Simulation summary

We ran PBEsol on ordered Zn₀.₅Cd₀.₅Sc₂O₄ (space group R3m) (remark: doubtful: the cell and its end members may not have kept one structure) and found that its alloy formation enthalpy from the R3m parent compounds CdSc₂O₄ and ZnSc₂O₄ is 31.47 meV per atom.